DFT results

GGA-PBE gives cubic Hg3Bi2 [Pn-3m] (remark: doubtful) a density of states within about 0.2 eV of the Fermi energy of 0.541 states/eV per atom.
DFT-LDA predicts that tetragonal Ba2FeNbO6 [P4/mmm] (remark: not the ground state) has a density of states within about 0.2 eV of the Fermi energy of 0.268 states/eV per atom, a spin polarization around the Fermi energy of -40.49 % and a largest on-site spin moment of 3.061 μB.
DFT-LDA predicts that CrCS [Pmn21] (-1.5% uniaxial strain along [001], other dimensions held) has a density of states within about 0.2 eV of the Fermi energy of 0.624 states/eV per atom.
GGA-PBE predicts that orthorhombic TiNbAl2 [Pmmm] has a density of states within about 0.2 eV of the Fermi energy of 0.642 states/eV per atom and a Fermi-surface average of vF of 3.917 10⁵ m/s.
r2SCAN meta-GGA predicts that TaOTe [Pmn21] (at 7.5 GPa) has a density of states within about 0.2 eV of the Fermi energy of 0.554 states/eV per atom.
DFT-LDA gives Nb [Fm-3m] a density of states within about 0.2 eV of the Fermi energy of 1.506 states/eV per atom and a Fermi-surface average of vF of 5.065 10⁵ m/s.
r2SCAN meta-GGA gives orthorhombic PdPtGeSi [Pmn21] (cell parameters taken from PdNiGeSi) a density of states within about 0.2 eV of the Fermi energy of 0.223 states/eV per atom.
DFT-LDA gives tetragonal CoPd3Ni2Si3 [I-4m2] (under an applied pressure of 3 GPa) a density of states within about 0.2 eV of the Fermi energy of 0.655 states/eV per atom.
GGA-PBE predicts that monoclinic FeMoPBi [Pm] has a density of states within about 0.2 eV of the Fermi energy of 0.816 states/eV per atom, a spin polarization around the Fermi energy of -7.44 % and a largest on-site spin moment of 1.247 μB.
vdW-DF-C09 predicts that Sr2WReO6 [Fm-3m] has a density of states within about 0.2 eV of the Fermi energy of 0.300 states/eV per atom.
GGA-PBE predicts that a free-standing 2D crystal of HfTe2 has a density of states within about 0.2 eV of the Fermi energy of 0.206 states/eV per atom.
GGA-PBEsol gives zinc-blende Sn0.5Ge0.5 (remark: doubtful) a density of states within about 0.2 eV of the Fermi energy of 0.062 states/eV per atom.
GGA-PBEsol predicts that monoclinic ZrVMoSi6 [P2] ((001) in-plane biaxial strain of -0.8%) has a density of states within about 0.2 eV of the Fermi energy of 0.359 states/eV per atom, an elastic strain energy of 2.415 meV/atom and a mean in-plane stress (negative in compression) of -3.503 GPa.
optB88-vdW predicts that monoclinic Ta2Nb2AsP3 [Cm] (under biaxial strain of +2.4% in the (010) plane, other dimensions fixed) has a density of states within about 0.2 eV of the Fermi energy of 0.144 states/eV per atom, an elastic strain energy of 23.14 meV/atom and a mean in-plane stress (negative in compression) of 8.787 GPa.
GGA-PBEsol gives L12 PdFe3 [Pm-3m] a density of states within about 0.2 eV of the Fermi energy of 1.066 states/eV per atom, a spin polarization around the Fermi energy of -72.70 % and a largest on-site spin moment of 2.728 μB.
GGA-PBEsol predicts that tetragonal Ba2MnNiO6 [P4/mmm] (+0.5% axial strain in the [110] direction) has a density of states within about 0.2 eV of the Fermi energy of 0.989 states/eV per atom, a spin polarization around the Fermi energy of 3.64 % and a largest on-site spin moment of 2.345 μB.